compound & case & functional & remark & energy of segregation from the middle of the film (negative if exothermic) [eV per Gd] \\
\hline
free-standing ZrO$_{2}$ slab (parent phase: tetragonal P42/nmc, orientation: (101), cation layers: 6) & indexed on a 3.6 × 3.6 × 5.2 Å cell, with 2 H2O taken up on each face, doped with 2 Gd for Zr and 1 O vacancy per 45 Å² cell, dopants in the second cation layer & r2SCAN on r2SCAN+rVV10 geometries & the same calculation in r2SCAN+rVV10 missed its lab check; includes a lasting rearrangement of the host & -0.257 \\